Calculations on an As dangling bond (backed by one As, one Ga and one In) near the interface of Al2O3 on As-terminated In0.5Ga0.5As(001) (0.9 Å into the In0.5Ga0.5As from interface 1, the upper As-terminated (001) face of In0.5Ga0.5As against Al2O3) with HSE06 (remark: one site in one model; one charge is only metastable; the carrier is trapped on other atoms nearby; this method failed its lab check on Si and SiC) yield a vertical charge transition level above the In$_{0.5}$Ga$_{0.5}$As VBM (charge +1 → 0) of 0.07 eV, an E$_{relax}$ after vertical transition (+1 → 0) of 0.40 eV and a mass-weighted structural difference between the equilibrium geometries in charge states +1 and 0 of 5.2 amu^½ Å.